With HSE06, we obtain for Pt substituting for Au (site 2 of 2) in CsAuF4 (space group C2/m) (1 in 4) a calculated occupied-unoccupied gap of 2.098 eV, a total spin moment ms of the cell of 1 μ_B and a highest spin magnetic moment among all atomic sites of 0.735 μ_B.